Relaxed structures from a DFT study of interstitial O at the coherent twin boundary on (111) in Pt (Fm-3m)

They can include metastable forms and reference structures, such as a clean host or a free molecule. Learned potentials proposed many of the starting structures, and made any amorphous part.

A guest at one site (OPt192), relaxed in r2SCAN:
193
Lattice="8.3613 -4.8274 0 0 9.6548 0 0 0 36.4897" pbc="T T T"
Pt 5.578 -3.22 2.249
Pt 6.973 -0.805 2.249
Pt 5.577 1.607 2.249
Pt 4.183 4.022 2.249
Pt 0.003 6.437 2.249
Pt 2.791 6.437 2.249
Pt 1.397 -0.805 2.26
Pt 4.186 -0.806 2.252
Pt 0.003 1.609 2.26
Pt 2.791 1.609 2.26
Pt 1.397 4.024 2.252
Pt 6.97 4.021 2.252
Pt 6.971 -4.025 4.522
Pt 2.792 -1.61 4.522
Pt 5.58 -1.611 4.518
Pt 1.397 0.804 4.526
Pt 4.185 0.803 4.522
Pt 6.971 0.804 4.516
Pt 0.004 3.219 4.522
Pt 2.79 3.219 4.522
Pt 5.576 3.216 4.518
Pt 1.397 5.634 4.518
Pt 4.184 5.631 4.516
Pt 0.002 8.045 4.522
Pt 4.185 -2.415 6.783
Pt 6.971 -2.414 6.785
Pt 0.003 -0.001 6.787
Pt 2.791 -0.001 6.787
Pt 5.578 -0.001 6.783
Pt 1.397 2.414 6.787
Pt 4.184 2.413 6.785
Pt 6.971 2.413 6.783
Pt 0.004 4.827 6.783
Pt 2.791 4.827 6.783
Pt 5.577 4.826 6.783
Pt 1.397 7.241 6.785
Pt 5.578 -3.219 9.078
Pt 1.397 -0.806 9.08
Pt 4.185 -0.805 9.079
Pt 6.971 -0.805 9.078
Pt 0.003 1.609 9.08
Pt 2.791 1.609 9.08
Pt 5.578 1.608 9.078
Pt 1.397 4.023 9.079
Pt 4.184 4.022 9.078
Pt 6.971 4.022 9.079
Pt 0.003 6.436 9.078
Pt 2.791 6.436 9.078
Pt 4.184 -2.415 11.373
Pt 6.971 -2.414 11.373
Pt 0.003 -0.001 11.373
Pt 2.791 -0.001 11.373
Pt 5.578 -0.001 11.373
Pt 1.397 2.414 11.373
Pt 4.184 2.413 11.373
Pt 6.971 2.413 11.373
Pt 0.003 4.827 11.373
Pt 2.791 4.827 11.373
Pt 5.577 4.827 11.373
Pt 1.397 7.241 11.373
Pt 6.97 -4.024 13.638
Pt 2.792 -1.61 13.638
Pt 5.579 -1.611 13.638
Pt 1.397 0.804 13.635
Pt 4.185 0.803 13.638
Pt 6.971 0.804 13.638
Pt 0.004 3.219 13.638
Pt 2.79 3.219 13.638
Pt 5.576 3.217 13.638
Pt 1.397 5.633 13.638
Pt 4.184 5.631 13.638
Pt 0.002 8.045 13.638
Pt 5.579 -3.219 15.906
Pt 1.397 -0.804 15.903
Pt 4.184 -0.805 15.905
Pt 6.972 -0.806 15.906
Pt 0.005 1.608 15.903
Pt 2.789 1.608 15.903
Pt 5.577 1.608 15.906
Pt 1.397 4.022 15.905
Pt 4.183 4.022 15.906
Pt 6.971 4.022 15.905
Pt 0.004 6.437 15.906
Pt 2.791 6.437 15.906
Pt 4.189 -2.415 18.175
Pt 6.978 -2.418 18.173
Pt 0.003 -0.001 18.176
Pt 2.791 -0.001 18.176
Pt 5.581 -0.004 18.175
Pt 1.397 2.413 18.176
Pt 4.178 2.41 18.173
Pt 6.967 2.412 18.175
Pt 0.005 4.831 18.175
Pt 2.789 4.831 18.175
Pt 5.575 4.824 18.175
Pt 1.397 7.248 18.173
Pt 2.798 -1.603 20.442
Pt 5.603 -1.624 20.441
Pt 4.182 0.794 20.442
Pt 0.013 3.221 20.442
Pt 2.781 3.221 20.442
Pt 5.553 3.203 20.441
Pt 8.357 3.224 20.442
Pt 6.973 5.621 20.442
Pt 1.397 5.66 20.441
Pt 1.397 0.804 20.454
Pt 6.971 0.804 20.453
Pt 4.184 5.631 20.453
Pt 1.397 -0.786 22.731
Pt 4.261 -0.85 22.68
Pt 7.023 -0.818 22.723
Pt 0.02 1.599 22.731
Pt 2.774 1.599 22.731
Pt 5.541 1.57 22.723
Pt 8.35 1.66 22.723
Pt 4.132 4.01 22.723
Pt 6.894 3.978 22.68
Pt 1.397 4.111 22.68
Pt 5.615 6.397 22.723
Pt 2.806 6.487 22.723
Pt 3.025 -0.136 24.945
Pt 1.397 2.683 24.945
Pt 8.131 4.692 24.945
Pt 4.283 -2.468 25.007
Pt 7.037 -2.452 25.008
Pt 5.674 -0.059 25.007
Pt 4.119 2.375 25.008
Pt 6.873 2.359 25.007
Pt 5.482 4.769 25.007
Pt 0.006 4.939 25.007
Pt 2.788 4.939 25.007
Pt 1.397 7.316 25.008
O 1.397 0.804 25.633
Pt 6.976 -4.027 27.342
Pt 2.791 -1.604 27.342
Pt 5.584 -1.613 27.327
Pt 4.179 0.801 27.342
Pt 6.971 0.804 27.342
Pt 0.009 3.215 27.342
Pt 2.785 3.215 27.342
Pt 5.572 3.214 27.327
Pt 1.397 5.638 27.327
Pt 4.184 5.631 27.342
Pt 0.003 8.051 27.342
Pt 1.397 0.804 27.641
Pt 4.203 -2.42 29.642
Pt 6.986 -2.423 29.647
Pt 5.592 -0.014 29.642
Pt 4.17 2.405 29.647
Pt 6.952 2.408 29.642
Pt 0.008 4.846 29.642
Pt 2.786 4.846 29.642
Pt 5.563 4.813 29.642
Pt 1.397 7.257 29.647
Pt 2.821 -0.018 29.74
Pt 1.397 2.448 29.74
Pt 8.334 4.809 29.74
Pt 4.206 -0.818 31.938
Pt 6.984 -0.807 31.918
Pt 5.57 1.599 31.918
Pt 8.36 1.62 31.918
Pt 1.397 4.048 31.938
Pt 4.172 4.02 31.918
Pt 6.949 4.009 31.938
Pt 2.795 6.448 31.918
Pt 5.586 6.426 31.918
Pt 1.397 -0.807 31.969
Pt 0.002 1.61 31.969
Pt 2.792 1.61 31.969
Pt 2.798 -1.61 34.207
Pt 5.589 -1.616 34.197
Pt 1.397 0.804 34.231
Pt 4.189 0.798 34.207
Pt 6.971 0.804 34.189
Pt 0.007 3.224 34.207
Pt 2.788 3.224 34.207
Pt 5.566 3.211 34.197
Pt 8.357 3.217 34.207
Pt 1.397 5.645 34.197
Pt 4.184 5.631 34.189
Pt 6.967 5.625 34.207
Pt 4.188 -2.416 36.467
Pt 6.975 -2.416 36.474
Pt 2.793 -0.002 36.482
Pt 5.581 -0.003 36.467
Pt 1.397 2.416 36.482
Pt 4.18 2.411 36.474
Pt 6.967 2.412 36.467
Pt 0.004 4.831 36.467
Pt 2.79 4.831 36.467
Pt 5.574 4.824 36.467
Pt 1.397 7.245 36.474
Pt 0.001 9.653 36.482

A guest at one site (OPt192), relaxed in r2SCAN:
193
Lattice="8.3613 -4.8274 0 0 9.6548 0 0 0 36.4897" pbc="T T T"
Pt 2.79 0.001 0.007
Pt 5.577 -3.218 2.257
Pt 1.395 -0.805 2.266
Pt 4.184 -0.805 2.266
Pt 6.971 -0.804 2.257
Pt 0.001 1.611 2.261
Pt 2.79 1.611 2.266
Pt 5.578 1.611 2.261
Pt 1.396 4.024 2.257
Pt 4.183 4.024 2.257
Pt 6.97 4.023 2.257
Pt 0.002 6.437 2.257
Pt 2.79 6.435 2.261
Pt 6.97 -4.023 4.526
Pt 2.79 -1.609 4.53
Pt 5.577 -1.609 4.527
Pt 1.396 0.805 4.53
Pt 4.183 0.805 4.53
Pt 6.97 0.805 4.526
Pt 0.003 3.219 4.526
Pt 2.79 3.22 4.527
Pt 5.576 3.219 4.526
Pt 1.396 5.633 4.526
Pt 4.183 5.633 4.526
Pt 0.002 8.046 4.527
Pt 4.184 -2.414 6.791
Pt 6.97 -2.413 6.79
Pt 0.001 0.001 6.791
Pt 2.79 0.001 6.793
Pt 5.578 0.001 6.791
Pt 1.395 2.415 6.791
Pt 4.184 2.415 6.791
Pt 6.97 2.414 6.79
Pt 0.002 4.828 6.79
Pt 2.79 4.828 6.79
Pt 5.577 4.828 6.79
Pt 1.395 7.241 6.791
Pt 5.577 -3.217 9.085
Pt 1.396 -0.804 9.083
Pt 4.183 -0.804 9.083
Pt 6.97 -0.804 9.085
Pt 0.003 1.609 9.084
Pt 2.79 1.61 9.083
Pt 5.576 1.609 9.084
Pt 1.396 4.023 9.085
Pt 4.183 4.023 9.085
Pt 6.97 4.023 9.085
Pt 0.002 6.437 9.085
Pt 2.79 6.438 9.084
Pt 4.185 -2.414 11.376
Pt 6.972 -2.414 11.38
Pt 0.001 0 11.376
Pt 2.79 0.001 11.372
Pt 5.578 0 11.376
Pt 1.396 2.416 11.376
Pt 4.183 2.416 11.376
Pt 6.969 2.413 11.38
Pt 0.002 4.828 11.38
Pt 2.79 4.83 11.38
Pt 5.577 4.828 11.38
Pt 1.395 7.241 11.376
Pt 6.971 -4.024 13.644
Pt 2.79 -1.609 13.633
Pt 5.579 -1.61 13.641
Pt 1.396 0.805 13.633
Pt 4.183 0.805 13.633
Pt 6.969 0.804 13.644
Pt 0.004 3.219 13.644
Pt 2.79 3.222 13.641
Pt 5.575 3.219 13.644
Pt 1.395 5.634 13.644
Pt 4.184 5.634 13.644
Pt 0 8.045 13.641
Pt 5.579 -3.219 15.914
Pt 1.394 -0.805 15.897
Pt 4.185 -0.805 15.897
Pt 6.973 -0.806 15.914
Pt 0.005 1.608 15.907
Pt 2.79 1.612 15.897
Pt 5.574 1.608 15.907
Pt 1.396 4.027 15.914
Pt 4.183 4.027 15.914
Pt 6.968 4.022 15.914
Pt 0 6.436 15.914
Pt 2.79 6.44 15.907
Pt 2.79 0.001 18.147
Pt 4.19 -2.414 18.171
Pt 6.98 -2.419 18.184
Pt 5.581 -0.004 18.171
Pt 1.398 2.42 18.171
Pt 4.181 2.42 18.171
Pt 6.961 2.409 18.184
Pt 0.002 4.828 18.192
Pt 2.79 4.839 18.184
Pt 5.577 4.828 18.192
Pt 8.36 4.823 18.171
Pt 1.39 7.241 18.171
Pt 2.79 -1.611 20.409
Pt 5.596 -1.62 20.443
Pt 1.394 0.807 20.409
Pt 4.185 0.807 20.409
Pt 2.79 3.242 20.443
Pt 8.344 3.208 20.443
Pt 6.965 0.796 20.465
Pt 0.013 3.219 20.465
Pt 5.566 3.219 20.465
Pt 1.391 5.642 20.465
Pt 4.188 5.642 20.465
Pt 6.976 5.623 20.465
Pt 4.199 -0.813 22.643
Pt 2.79 1.628 22.643
Pt 1.38 8.842 22.643
Pt 5.592 -3.221 22.744
Pt 6.981 -0.816 22.744
Pt 0.015 1.603 22.725
Pt 5.564 1.603 22.725
Pt 8.348 1.606 22.744
Pt 1.401 4.039 22.744
Pt 4.178 4.039 22.744
Pt 6.959 4.012 22.744
Pt 2.79 6.451 22.725
Pt 2.79 0.001 24.805
Pt 4.184 -2.41 24.991
Pt 6.971 -2.413 25.024
Pt 0.005 -0.002 24.991
Pt 5.574 -0.002 24.991
Pt 1.399 2.414 24.991
Pt 4.18 2.414 24.991
Pt 6.97 2.414 25.024
Pt 0.002 4.828 25.033
Pt 2.79 4.829 25.024
Pt 5.577 4.828 25.033
Pt 1.395 7.245 24.991
O 2.79 0.001 26.867
Pt 5.459 -1.541 27.333
Pt 1.074 0.991 27.321
Pt 4.505 0.991 27.321
Pt 2.79 3.084 27.333
Pt 2.79 7.674 27.321
Pt 0.12 8.114 27.333
Pt 6.816 -3.907 27.361
Pt 8.187 -1.533 27.361
Pt 7.124 0.921 27.361
Pt 5.754 3.295 27.361
Pt 1.419 5.441 27.361
Pt 4.16 5.441 27.361
Pt 4.181 -2.4 29.67
Pt 6.967 -2.411 29.67
Pt 0.015 -0.004 29.67
Pt 5.564 -0.004 29.67
Pt 1.406 2.406 29.67
Pt 4.173 2.406 29.67
Pt 6.973 2.416 29.67
Pt 0.002 4.828 29.675
Pt 2.79 4.824 29.67
Pt 5.577 4.828 29.675
Pt 1.398 7.255 29.67
Pt 2.79 0.001 29.754
Pt 5.586 -3.219 31.931
Pt 6.976 -0.812 31.931
Pt 0.015 1.603 31.943
Pt 5.564 1.603 31.943
Pt 8.354 1.609 31.931
Pt 1.4 4.032 31.931
Pt 4.179 4.032 31.931
Pt 6.965 4.016 31.931
Pt 2.79 6.451 31.943
Pt 4.192 -0.809 31.983
Pt 2.79 1.62 31.983
Pt 1.387 8.846 31.983
Pt 2.79 -1.609 34.234
Pt 5.588 -1.615 34.212
Pt 1.395 0.806 34.234
Pt 4.184 0.806 34.234
Pt 6.965 0.798 34.204
Pt 0.011 3.218 34.204
Pt 2.79 3.232 34.212
Pt 5.568 3.218 34.204
Pt 8.352 3.212 34.212
Pt 1.392 5.641 34.204
Pt 4.187 5.641 34.204
Pt 6.975 5.625 34.204
Pt 4.185 -2.414 36.485
Pt 6.972 -2.414 36.475
Pt 0.001 -0.001 36.485
Pt 5.578 -0.001 36.485
Pt 1.396 2.416 36.485
Pt 4.183 2.416 36.485
Pt 6.968 2.413 36.475
Pt 0.002 4.828 36.474
Pt 2.79 4.83 36.475
Pt 5.577 4.828 36.474
Pt 1.394 7.241 36.485

A guest at one site (OPt192), relaxed in r2SCAN:
193
Lattice="8.3613 -4.8274 0 0 9.6548 0 0 0 36.4897" pbc="T T T"
Pt 8.334 -3.202 2.116
Pt 2.813 1.625 2.116
Pt 1.393 8.82 2.116
Pt 5.566 -3.21 2.222
Pt 4.172 -0.799 2.215
Pt 6.957 -0.801 2.222
Pt 5.581 1.617 2.222
Pt 1.393 4.015 2.215
Pt 4.19 4.026 2.222
Pt 6.975 4.028 2.215
Pt 0.002 6.427 2.222
Pt 2.784 6.427 2.222
Pt 1.393 0.805 4.213
Pt 2.796 -1.596 4.497
Pt 5.597 -1.622 4.506
Pt 4.174 0.791 4.497
Pt 6.967 0.805 4.493
Pt 0.015 3.22 4.497
Pt 2.771 3.22 4.497
Pt 5.551 3.206 4.506
Pt 8.352 3.232 4.497
Pt 4.18 5.633 4.493
Pt 6.974 5.618 4.497
Pt 1.393 5.659 4.506
O 1.393 0.805 6.221
Pt 4.277 -2.467 6.8
Pt 7.029 -2.448 6.798
Pt 5.669 -0.056 6.8
Pt 4.119 2.379 6.798
Pt 6.87 2.36 6.8
Pt 5.478 4.771 6.8
Pt 0.001 4.939 6.8
Pt 2.785 4.939 6.8
Pt 1.393 7.313 6.798
Pt 3.025 -0.137 6.881
Pt 1.393 2.69 6.881
Pt 8.122 4.69 6.881
Pt 1.393 -0.782 9.101
Pt 7.024 -0.815 9.115
Pt 0.018 1.599 9.101
Pt 2.768 1.599 9.101
Pt 5.536 1.567 9.115
Pt 8.342 1.664 9.115
Pt 4.124 4.012 9.115
Pt 5.612 6.394 9.115
Pt 2.805 6.492 9.115
Pt 4.266 -0.853 9.164
Pt 6.881 3.974 9.164
Pt 1.393 4.123 9.164
Pt 6.968 -2.413 11.418
Pt 2.789 -0.001 11.399
Pt 5.582 -0.001 11.433
Pt 8.358 0.009 11.433
Pt 1.393 2.417 11.399
Pt 4.179 2.414 11.418
Pt 6.961 2.408 11.433
Pt 2.789 4.836 11.433
Pt 5.565 4.826 11.433
Pt 8.358 4.827 11.399
Pt 1.393 7.243 11.418
Pt 4.186 7.235 11.433
Pt 6.972 -4.023 13.683
Pt 2.785 -1.604 13.683
Pt 5.576 -1.61 13.693
Pt 1.393 0.805 13.669
Pt 4.176 0.805 13.683
Pt 6.967 0.805 13.695
Pt 0.002 3.215 13.683
Pt 2.784 3.215 13.683
Pt 5.572 3.218 13.693
Pt 1.393 5.635 13.693
Pt 4.18 5.633 13.695
Pt 0.001 8.05 13.683
Pt 1.393 -0.803 15.947
Pt 0 1.609 15.947
Pt 2.786 1.609 15.947
Pt 5.575 -3.219 15.957
Pt 4.182 -0.805 15.952
Pt 6.969 -0.804 15.957
Pt 5.572 1.608 15.957
Pt 8.36 1.612 15.957
Pt 1.393 4.025 15.952
Pt 4.178 4.023 15.957
Pt 6.966 4.023 15.952
Pt 2.787 6.439 15.957
Pt 8.36 -4.827 18.216
Pt 4.181 -2.413 18.225
Pt 6.969 -2.414 18.223
Pt 2.787 0 18.216
Pt 5.574 0 18.225
Pt 1.393 2.415 18.216
Pt 4.178 2.413 18.223
Pt 6.966 2.414 18.225
Pt 0 4.829 18.225
Pt 2.786 4.829 18.225
Pt 5.573 4.827 18.225
Pt 1.393 7.244 18.223
Pt 6.968 -4.023 20.49
Pt 2.787 -1.607 20.49
Pt 5.575 -1.609 20.493
Pt 1.393 0.805 20.486
Pt 4.179 0.804 20.49
Pt 6.967 0.805 20.494
Pt 0.001 3.219 20.49
Pt 2.785 3.219 20.49
Pt 5.572 3.218 20.493
Pt 8.36 3.22 20.49
Pt 1.393 5.634 20.493
Pt 4.18 5.633 20.494
Pt 5.574 -3.218 22.76
Pt 1.393 -0.804 22.756
Pt 4.181 -0.804 22.759
Pt 6.968 -0.804 22.76
Pt 0 1.61 22.756
Pt 2.786 1.61 22.756
Pt 5.573 1.609 22.76
Pt 1.393 4.024 22.759
Pt 4.179 4.023 22.76
Pt 6.966 4.023 22.759
Pt -0.001 6.438 22.76
Pt 2.787 6.438 22.76
Pt 8.36 -4.827 25.02
Pt 4.181 -2.413 25.024
Pt 6.967 -2.413 25.023
Pt 2.787 0 25.02
Pt 5.574 0 25.024
Pt 1.393 2.415 25.02
Pt 4.18 2.414 25.023
Pt 6.966 2.414 25.024
Pt -0.001 4.829 25.024
Pt 2.786 4.829 25.024
Pt 5.573 4.828 25.024
Pt 1.393 7.242 25.023
Pt 6.967 -4.021 27.315
Pt 2.786 -1.609 27.315
Pt 5.572 -1.608 27.32
Pt 8.36 -1.609 27.315
Pt 1.393 0.805 27.311
Pt 4.18 0.806 27.315
Pt 6.967 0.805 27.32
Pt 2.787 3.218 27.315
Pt 5.575 3.22 27.32
Pt 1.393 5.631 27.32
Pt 4.18 5.633 27.32
Pt 0 8.046 27.315
Pt 8.36 -4.827 29.604
Pt 4.178 -2.413 29.614
Pt 6.965 -2.412 29.612
Pt 2.787 0 29.604
Pt 5.573 0.002 29.614
Pt 8.36 -0.001 29.614
Pt 1.393 2.415 29.604
Pt 4.182 2.416 29.612
Pt 6.969 2.414 29.614
Pt 2.788 4.827 29.614
Pt 5.574 4.83 29.614
Pt 1.393 7.239 29.612
Pt 5.571 -3.215 31.881
Pt 8.358 -3.216 31.866
Pt 4.177 -0.802 31.874
Pt 6.964 -0.803 31.881
Pt 2.789 1.611 31.866
Pt 5.577 1.612 31.881
Pt 1.393 4.02 31.874
Pt 4.184 4.025 31.881
Pt 6.971 4.025 31.874
Pt 0 6.433 31.881
Pt 2.786 6.433 31.881
Pt 1.393 8.848 31.866
Pt 6.962 -4.017 34.139
Pt 8.354 -1.607 34.139
Pt 1.393 0.805 34.114
Pt 4.185 0.81 34.139
Pt 2.793 3.221 34.139
Pt 0.001 8.04 34.139
Pt 2.785 8.04 34.139
Pt 5.564 -1.603 34.151
Pt 6.967 0.805 34.158
Pt 5.584 3.225 34.151
Pt 1.393 5.621 34.151
Pt 4.18 5.633 34.158
Pt 6.946 -2.401 36.409
Pt 2.79 -0.001 36.377
Pt 5.568 0.009 36.432
Pt 8.356 -0.009 36.432
Pt 1.393 2.418 36.377
Pt 4.201 2.426 36.409
Pt 6.977 2.415 36.432
Pt 2.791 4.819 36.432
Pt 5.58 4.836 36.432
Pt 8.358 4.826 36.377
Pt 1.393 7.218 36.409
Pt 4.17 7.243 36.432

A guest at one site (OPt192), relaxed in r2SCAN:
193
Lattice="8.3613 -4.8274 0 0 9.6548 0 0 0 36.4897" pbc="T T T"
Pt 8.28 -3.17 2.16
Pt 1.407 -0.795 2.21
Pt 4.165 -0.795 2.21
Pt 6.93 -0.764 2.205
Pt 2.786 1.594 2.21
Pt 5.654 1.657 2.16
Pt 1.377 3.973 2.205
Pt 4.195 3.973 2.205
Pt 7.003 4.064 2.205
Pt 2.786 6.345 2.16
Pt 0.051 6.45 2.205
Pt 5.521 6.45 2.205
Pt 1.158 0.941 4.417
Pt 4.414 0.941 4.417
Pt 2.786 7.776 4.417
Pt 6.872 -3.964 4.493
Pt 5.51 -1.571 4.492
Pt 8.263 -1.554 4.493
Pt 7.061 0.863 4.493
Pt 2.786 3.147 4.492
Pt 5.67 3.273 4.493
Pt 1.395 5.523 4.493
Pt 4.177 5.523 4.493
Pt 0.062 8.083 4.492
O 2.786 0.001 5.087
Pt 6.94 -2.397 6.786
Pt 0.004 0.018 6.794
Pt 5.568 0.018 6.794
Pt 8.36 0.001 6.799
Pt 1.381 2.403 6.794
Pt 4.191 2.403 6.794
Pt 6.993 2.43 6.786
Pt 2.786 4.798 6.786
Pt 5.573 4.829 6.799
Pt 1.409 7.238 6.794
Pt 4.163 7.238 6.794
Pt 2.786 0.001 7.087
Pt 5.584 -3.22 9.098
Pt 6.974 -0.811 9.098
Pt 0.009 1.605 9.105
Pt 5.563 1.605 9.105
Pt 8.35 1.608 9.098
Pt 1.396 4.035 9.098
Pt 4.176 4.035 9.098
Pt 6.959 4.016 9.098
Pt 2.786 6.45 9.105
Pt 4.203 -0.817 9.207
Pt 2.786 1.638 9.207
Pt 1.369 8.838 9.207
Pt 8.347 -4.818 11.433
Pt 6.958 -2.408 11.406
Pt 5.586 0.009 11.433
Pt 8.36 0.001 11.401
Pt 1.379 2.423 11.433
Pt 4.193 2.423 11.433
Pt 6.975 2.42 11.406
Pt 2.786 4.819 11.406
Pt 5.573 4.829 11.401
Pt 1.393 7.227 11.433
Pt 4.179 7.227 11.433
Pt 2.786 0.001 11.471
Pt 6.961 -4.016 13.681
Pt 5.569 -1.605 13.689
Pt 8.352 -1.605 13.681
Pt 1.388 0.809 13.704
Pt 4.184 0.809 13.704
Pt 6.973 0.812 13.681
Pt 2.786 3.214 13.689
Pt 5.581 3.222 13.681
Pt 1.394 5.625 13.681
Pt 4.178 5.625 13.681
Pt 0.003 8.05 13.689
Pt 2.786 8.041 13.704
Pt 5.571 -3.217 15.95
Pt 8.357 -3.215 15.955
Pt 1.392 -0.803 15.965
Pt 4.18 -0.803 15.965
Pt 6.966 -0.801 15.95
Pt 2.786 1.61 15.965
Pt 5.577 1.612 15.955
Pt 1.391 4.022 15.95
Pt 4.181 4.022 15.95
Pt 6.968 4.026 15.95
Pt 0.001 6.438 15.95
Pt 2.786 6.434 15.955
Pt 8.359 -4.825 18.226
Pt 6.964 -2.411 18.222
Pt 2.786 0.001 18.232
Pt 5.574 0.002 18.226
Pt 8.36 0.001 18.22
Pt 1.391 2.415 18.226
Pt 4.181 2.415 18.226
Pt 6.969 2.416 18.222
Pt 2.786 4.826 18.222
Pt 5.573 4.829 18.22
Pt 1.393 7.241 18.226
Pt 4.179 7.241 18.226
Pt 6.966 -4.021 20.491
Pt 2.786 -1.608 20.497
Pt 5.572 -1.607 20.494
Pt 8.359 -1.608 20.491
Pt 1.392 0.806 20.497
Pt 4.18 0.806 20.497
Pt 6.967 0.806 20.491
Pt 2.786 3.218 20.494
Pt 5.574 3.22 20.491
Pt 1.393 5.632 20.491
Pt 4.179 5.632 20.491
Pt 0 8.048 20.494
Pt 5.573 -3.217 22.759
Pt 8.36 -3.217 22.76
Pt 1.392 -0.804 22.763
Pt 4.18 -0.804 22.763
Pt 6.967 -0.803 22.759
Pt 2.786 1.611 22.763
Pt 5.573 1.611 22.76
Pt 1.392 4.024 22.759
Pt 4.18 4.024 22.759
Pt 6.967 4.025 22.759
Pt -0.001 6.438 22.759
Pt 2.786 6.437 22.76
Pt 8.36 -4.826 25.025
Pt 4.18 -2.413 25.025
Pt 6.966 -2.412 25.024
Pt 2.786 0.001 25.026
Pt 5.574 0.001 25.025
Pt 8.36 0.001 25.023
Pt 1.392 2.415 25.025
Pt 4.18 2.415 25.025
Pt 6.967 2.415 25.024
Pt 2.786 4.828 25.024
Pt 5.573 4.829 25.023
Pt 1.392 7.242 25.025
Pt 6.967 -4.022 27.318
Pt 2.786 -1.608 27.318
Pt 5.573 -1.608 27.319
Pt 1.392 0.806 27.318
Pt 4.18 0.806 27.318
Pt 6.967 0.806 27.318
Pt -0.001 3.219 27.318
Pt 2.786 3.219 27.319
Pt 5.573 3.219 27.318
Pt 8.36 3.22 27.319
Pt 1.392 5.634 27.318
Pt 4.18 5.634 27.318
Pt 8.359 -4.826 29.612
Pt 4.18 -2.413 29.612
Pt 6.966 -2.412 29.612
Pt 2.786 0.001 29.609
Pt 5.574 0.002 29.612
Pt 8.36 0.001 29.613
Pt 1.392 2.415 29.612
Pt 4.18 2.415 29.612
Pt 6.968 2.416 29.612
Pt 2.786 4.827 29.612
Pt 5.573 4.829 29.613
Pt 1.393 7.241 29.612
Pt 5.572 -3.216 31.877
Pt 8.359 -3.217 31.876
Pt 1.394 -0.802 31.874
Pt 4.178 -0.802 31.874
Pt 6.965 -0.802 31.877
Pt 2.786 1.608 31.874
Pt 5.574 1.611 31.876
Pt 1.392 4.022 31.877
Pt 4.18 4.022 31.877
Pt 6.968 4.025 31.877
Pt 0 6.439 31.877
Pt 2.786 6.437 31.876
Pt 6.964 -4.018 34.144
Pt 2.786 -1.608 34.145
Pt 5.567 -1.605 34.142
Pt 8.356 -1.607 34.144
Pt 1.392 0.806 34.145
Pt 4.18 0.806 34.145
Pt 6.97 0.809 34.144
Pt 2.786 3.213 34.142
Pt 5.577 3.221 34.144
Pt 1.394 5.629 34.144
Pt 4.178 5.629 34.144
Pt 0.005 8.05 34.142
Pt 6.942 -2.398 36.41
Pt 0.001 0.011 36.411
Pt 2.786 0.001 36.424
Pt 5.571 0.011 36.411
Pt 8.36 0.001 36.421
Pt 1.385 2.409 36.411
Pt 4.187 2.409 36.411
Pt 6.991 2.429 36.41
Pt 2.786 4.8 36.41
Pt 5.573 4.829 36.421
Pt 1.402 7.239 36.411
Pt 4.17 7.239 36.411
